Simulation summary

- a-InGaZnO4 obtained at a quenching rate of 3 K ps⁻¹, O atom (bonded to 1 In and 2 Ga at 1.83 to 2.16 Å) (the lower in coupling of 2 such), quenched sample no. 1, free of defects: HSE06 on r²SCAN geometries (remark: such values missed their lab check; a learned potential made the glass) nuclear quadrupole coupling constant C_Q of ¹⁷O 4.31 MHz